Simulation summary

Calculations on Pb_Zr (site 3 of 3) in ZrNbCN [P3m1, No. 156] (1 in 12) with HISS yield an electronic DOS in a window of about ±0.4 eV centered on the Fermi energy of 0.191 states/eV per atom.
With SevenNet-l3i5 (machine-learned potential), we obtain for neutral Rh_Ag in Mg6RhAg2 [P-3m1, No. 164] (36-atom cell, from the pure elements) a ΔEf of -0.86 eV.
Calculations on the (001) surface of MgRuO4 [P2/c] (7.6 Å film) with DFT-PBEsol yield a calculated E_gap of 0.00 eV.
Calculations on ZrTi5Pt4Ni2 [Pm, No. 6] with DFT-HSE06 yield a calculated E_gap of 0.00 eV.
With DFT-PBEsol, we obtain for As substituting for Si in Heusler MnCo2Si [Fm-3m] (1 in 8) a substitution energy of 1.34 eV.
Calculations on Pd2ZrSi2 [I4/mmm] with DFT-HSE06 yield an electronic DOS in a window of about ±0.4 eV centered on the Fermi energy of 0.379 states/eV per atom, a polycrystalline shear modulus in the Voigt-Reuss-Hill approximation of 62.83 GPa, a Young's modulus E in the Hill approximation of 168.3 GPa, a Poisson's ratio νH in the Hill approximation of 0.339, an isotropic aggregate VP of 5.823 km s⁻¹ and a polycrystalline transverse sound velocity of 2.872 km s⁻¹.
With DFT-PBEsol, we obtain for Co2PtAl3 [P4/mmm, No. 123] a bulk modulus B0 of 198 GPa.
Calculations on TiPo [P63/mmc, No. 194] with v2-sregTM yield an electronic DOS in a window of about ±0.4 eV centered on the Fermi energy of 0.814 states/eV per atom.
With DFT-r2SCAN, we obtain for thallous nitrite [P3121, No. 152] a bulk modulus B0 of 27 GPa.
Calculations on neutral Vac_Ni (next to 4 Mo and 8 Pt) in MoPt4Ni3 [C2/m, No. 12] (32-atom cell) with vdW-DF2 (remark: doubtful) yield a net spin magnetization integrated over the cell of 0.006 Bohr magnetons.
With SevenNet-l3i5 (machine-learned potential), we obtain for a (11-20) slab of Co4Pd [R-3m, No. 166] (5.1 Å film) a specific surface energy of 2.18 J/m2.
Calculations on Li_Mg in BaMg2Sb2 [I4/mmm, No. 139] (1 in 18) with DFT-r2SCAN yield an a-axis lattice constant of 4.589 Å, a lattice constant c of 14.61 Å, a mean dopant–neighbour distance over the 8 closest atoms of 3.033 Å and an atomic volume change ΔΩ/Ω0 of -0.752 %.
With DFT-HSE06, we obtain for a (010) slab of MoNiB2 [P21/m, No. 11] (4.5 Å film) an electronic DOS in a window of about ±0.2 eV centered on the Fermi energy of 0.252 states/eV per atom.
Calculations on a (001) slab of Y3Fe4Ga4 [I-43m, No. 217] (10.9 Å film) with DFT (LDA) yield an electronic DOS in a window of about ±0.2 eV centered on the Fermi energy of 0.920 states/eV per atom, a spin polarization near EF of 1.83 % and a max. atomic spin moment ms of 1.751 Bohr magnetons.
With DFT-r2SCAN, we obtain for neutral H_i in Ti6RuCu5 [Cm, No. 8] (36-atom cell, from the pure elements) a ΔEf of -0.75 eV.
Calculations on a substitutional vanadium impurity at the Si site in zircon-type hafnium(IV) silicate (1 in 8) with DFT (LDA) yield a net spin magnetization integrated over the cell of 0.999 Bohr magnetons and a max. atomic spin moment ms of 0.832 Bohr magnetons.